Simulation summary

According to r²SCAN ΔSCF on r²SCAN+rVV10 geometries, an N atom (in C2H7N, which has no bond to the surface; bonded to H and 2 C; accepting an H bond from O, donating an H bond to O) of reacted Hf(NMe2)4 (split into C6H19HfN3 (with H from the slab, on Hf and O) and C2H7N (with H from the slab, with no bond to the surface)) on hydroxylated monoclinic (-111) HfO<sub>2</sub> with surface densities of 2.3 × 10¹⁴ cm⁻² terminal OH, 2.3 × 10¹⁴ cm⁻² bridging OH and 2.3 × 10¹⁴ cm⁻² H<sub>2</sub>O (coverage = 0.76/nm2) (remark: its lab check passed, but had no case like this; other products may be lower) has a N 1s core ionization energy (relative to the vacuum level of the surface with no adsorbate, calibrated using one experimental peak) of 404.81 eV.
According to r²SCAN+rVV10//rev-vdW-DF2, NbBr<sub>5</sub> adsorbed on the Si-terminated NbSi<sub>2</sub>(10-12) surface precovered with 13.7 Si atoms/nm² (1.53 nm² surface supercell) (remark: the same calculation in rev-vdW-DF2 missed its lab check on clean surfaces; the surface itself rearranges; an adsorbed state may be short-lived; it may split as it lands; the layer has a lower arrangement that the search missed) has a change in E<sub>ads</sub> with respect to the pristine surface (positive = less strongly bound) of 0.73 eV.
According to DD-PBE0 on HSE06 geometries, the hydrogen–vacancy complex (H<sub>i</sub>–V<sub>Ga</sub>) in zinc-blende GaP [F-43m, #216] (charge -1, spin 1/2, about Cs symmetry, nucleus: Ga with 4 P at 2.34 to 2.39 Å, 5.83 Å from the atom with the most spin, mean of 2 alike) has an atomic spin population (Voronoi partitioning) of 0.014 electrons.
At the r²SCAN+rVV10 level, the band of the bend of OH bonded to Hf and Si (mixed with the Si-O stretch of OH bonded to Si; bend of OH bonded to Si; the higher in wavenumber of 2 such; 2 modes per cell) at the reacting site before the step Hf-O-H* + TiCl4 → Hf-O-TiCl3* + HCl (earlier: HfCl4 binds at O-H and loses Cl as HCl, then H2O replaces the grafted group's Cl with OH, releasing HCl (three times)) on α-cristobalite SiO<sub>2</sub>(101) slab bearing 4.9 single silanols (≡Si-OH) per square nanometer of surface (1.6 nm² supercell) (remark: such values missed their lab check in r2SCAN+rVV10) shows a lower end of the band's harmonic frequency range of 997 cm-1, a ν̃_harm of the band's highest-wavenumber component of 1016 cm-1, a harmonic vibrational frequency for an electric field normal to the surface of 998 cm-1 and a harmonic vibrational frequency (E ∥ surface) of 1004 cm-1.
At the HSE06 level, near-interface Ge_Si in an a-SiO<sub>2</sub>/a-InGaZnO<sub>4</sub> stack (5.7 Å from interface 2 in a-SiO<sub>2</sub>, coordinated by 4 O) (remark: one site in one model) shows a spin-only total magnetic moment of the supercell, charge state 0 of 0.00 μ_B, a shortest bond distance from the Ge atom, to a neighbouring O, charge state 0 of 1.711 Å and an IAO charge on the germanium atom (q = 0) of 1.71 e.
According to r²SCAN, an H atom (neighbours Zn at 1.73 Å (which has 3 O), Zn at 1.74 Å (3 O); nearest O at 2.90 and 2.95 Å) at an O vacancy holding two H (charge +2; as one H on metal and a hydroxyl; the missing O was bonded to 4 Zn; nearest metals Zn at 1.9 Å, Zn at 2.0 Å, Zn at 2.4 Å, Zn at 2.7 Å and Zn at 3.5 Å) in amorphous GaZnO_x (Ga/Zn = 1/5) (remark: such values missed their lab check, which had only other elements; a learned potential made the glass) has a ²H quadrupolar coupling constant (C_Q) of 0.039 MHz and an EFG tensor asymmetry of 0.76.
At the HSE06-D3(BJ)//r²SCAN+rVV10 with a CCSD(T) cluster correction level, the etch step (*Si)GeH2(OH) + HF(g) + H2O(g) → *SiH + GeH2F(OH)(g) + H2O(g) (HF breaking the last Ge-Si back bond, with H2O as the proton's relay) on hydrogen-terminated silicon (111) with one Si-H bond per top-layer atom (1.15 nm² supercell) (remark: not checked against measurements; the reference surface relaxed to a lower form) shows a simultaneous adsorption energy of both reactant molecules (below zero when bound) of -0.84 eV, an overall reaction energy (isolated reactants to isolated products) of -0.15 eV, a reaction energy from separated reactants to adsorbed products of -0.66 eV and a combined desorption energy of the two volatile products of 0.51 eV.
According to r²SCAN, an In atom (bonded to 5 O; 2.81 Å from the defect) at an O vacancy holding two H (charge +2; as one H on metal and a hydroxyl; the missing O was bonded to 1 In, 1 Ga and 2 Zn; nearest metals Zn at 2.0 Å, Zn at 2.0 Å, In at 2.2 Å, Ga at 2.4 Å and Zn at 3.4 Å) in amorphous oxide with a metal composition of In:Ga:Zn = 1:1:2 (remark: not checked against measurements; a learned potential made the glass; without the cell's charged background, about 0.2 eV higher per unit of positive charge; with the core hole its sign may differ) has an In 1s binding energy shift in the initial-state approximation, relative to the In mean in the pristine film of 0.45 eV and an initial-state In 1s core-level binding energy shift relative to the same atom in the defect-free structure of 0.56 eV.
According to r²SCAN, manganese on the indium site (Mn<sub>In</sub>) in ordered In<sub>0.5</sub>Al<sub>0.5</sub>P [P-4m2, #115] has an unpaired-electron count n<sub>unp</sub> at a net charge of +1 of 3, an unpaired-electron count n<sub>unp</sub> at a net charge of 0 of 4, an unpaired-electron count n<sub>unp</sub> at a net charge of -1 of 5, a Mn site-projected magnetic moment inside the PAW augmentation sphere, defect charge +1 of 3.61 μ_B, a Mn site-projected magnetic moment inside the PAW augmentation sphere, defect charge 0 of 3.87 μ_B and a Mn site-projected magnetic moment inside the PAW augmentation sphere, defect charge -1 of 4.21 μ_B.
According to optB88-vdW//rev-vdW-DF2, the elementary step CH<sub>3</sub>* + * → CH<sub>2</sub>* + H* on Ir(100) (remark: the same calculation in rev-vdW-DF2 missed its lab check) has an activation energy from the adsorbed reactant of 0.14 eV.
At the r²SCAN level, carbon on the oxygen site (C<sub>O</sub>) in rutile SnO<sub>2</sub> (net spin moment: 0 μB for charge +6, 1 μB for charge +5) (remark: it has rearranged away from the named sites; the same atoms are lower as another defect; one charge is never the lowest (negative U); an unsure charge correction; this method missed its lab check) shows a transition level (5+/6+) above E<sub>v</sub> of 0.35 eV and a transition level (5+/6+) below E<sub>c</sub> of 1.43 eV.
According to RPBE//rev-vdW-DF2, the bond-breaking step Al(C<sub>2</sub>H<sub>5</sub>)I* → AlI* + C<sub>2</sub>H<sub>5</sub>* on the Al/Cu-terminated (101) slab of θ-CuAl<sub>2</sub> has an activation energy from the adsorbed reactant of 0.90 eV.
According to r²SCAN+rVV10//rev-vdW-DF2, CH<sub>3</sub>OH on acac-precovered Ru(10-15) (1.8 acac/nm²) (1.69 nm² cell, acac: acetylacetonate) (remark: the same calculation in rev-vdW-DF2 missed its lab check on clean surfaces; the clean surface's cell may differ in width) has a change in E<sub>ads</sub> with respect to the pristine surface (positive = less strongly bound) of -0.51 eV.
According to r²SCAN+rVV10, P42/nmc-phase Hf<sub>0.5</sub>Zr<sub>0.5</sub>O<sub>2</sub> whose cation sites are 6.25% Er and whose O sites are 1.56% vacant, the vacancies compensating the dopant (film constrained in plane to the (001) net of the polar phase, biaxially strained by 0%, own lowest-energy orientation, alloy modeled by one Hf<sub>15</sub>Zr<sub>15</sub>Er<sub>2</sub>O<sub>63</sub> SQS) (remark: the tetragonal cell is distorted, and is tetragonal only on average) has an average bond length of O of 2.145 Å.
According to HSE06 on r²SCAN geometries, an O atom (bonded to 4 In; 3.12 Å from the defect) at an O vacancy (charge +2; the missing O was bonded to 4 In; nearest metals In at 2.3 Å, In at 2.4 Å, In at 2.5 Å, In at 2.8 Å and In at 3.0 Å) in amorphous InGaO_x (In/Ga = 2/1) (remark: such values missed their lab check; a learned potential made the glass) has a nuclear quadrupole coupling constant C_Q of ¹⁷O of 4.27 MHz.
According to HSE06, C on Si's site next to C on Si's site in 4H-SiC [P63mc] (4H polytype, charge +1, spin 1/2, on the quasi-cubic site of Si and the quasi-cubic site of Si, about C1 symmetry, nucleus: C with 3 C at 1.52 to 1.53 Å, part of the defect, 2.73 Å from the atom with the most spin) has a smallest-magnitude principal value of the ¹³C hyperfine tensor of 5.31 MHz, a principal ¹³C hyperfine coupling constant of intermediate magnitude of 10.2 MHz, an A(¹³C) principal value (largest in magnitude) of 10.4 MHz and a part of the ¹³C hyperfine constant a<sub>iso</sub> due to core-electron spin polarization of 3.48 MHz.